When the etch step (*O)2(*S)SiF + HF(g) + H2O(g) → (*O)2SiF2 + *SH + H2O(g) (HF breaking the Si-S back bond, with H2O as the proton's relay; S in place of one of the site's O neighbours) on (101)-oriented α-cristobalite SiO$_2$ with 4.9 single surface silanol groups per square nanometer (1.63 nm² slab model) is calculated with RPBE//r2SCAN+rVV10 (remark: not checked against measurements), the ΔE$_{ads}$ of the co-adsorbed reactant pair (negative if favorable) is -0.64 eV, the ΔE (separated reactants → separated products) is 0.62 eV, the ΔE$_r$ for the most favorable site identified (isolated reactants → isolated products) is 0.56 eV, the reaction energy from separated reactants to adsorbed products is 0.56 eV and the desorption energy of the gas-phase product is 0.06 eV.

When an O atom (in CO; bonded to C) of reacted RuCpEt(CO)2 (split into C8H10ORu (on Ru) and CO (on Ru)) on clean Ru(0001) surface (coverage 0.99 × 10¹⁴ cm⁻²) is calculated with r2SCAN ΔSCF on r2SCAN+rVV10 geometries (remark: not checked against measurements; other products may be lower), the core-level O 1s binding-energy shift (relative to O bonded to C in gaseous RuCpEt(CO)2, after adding the adsorbate-free surface's work function) is -3.53 eV, the initial-state part of the O 1s shift (relative to O bonded to C in gaseous RuCpEt(CO)2, after adding the adsorbate-free surface's work function) is -0.30 eV and the final-state (screening) part of the O 1s shift (relative to O bonded to C in gaseous RuCpEt(CO)2, after adding the adsorbate-free surface's work function) is -3.23 eV.